First-principles data

[r²SCAN ΔSCF on HSE06 geometries] Si(001) with an overlayer of SiO₂ (model 3), O atom (bonded to 2 Si at 1.62 to 1.63 Å with an angle of 143°; 4.3 Å from the defect's centre; 0.6 Å into the amorphous SiO2 from the interface) at a Si vacancy with added 2 H (charge 0; 3.4 Å into the Si from the interface) in a stack (remark: atoms' shifts narrowly missed their lab check; one small model of the interface): O 1s binding energy shift with respect to the same atom without the defect = -0.03 eV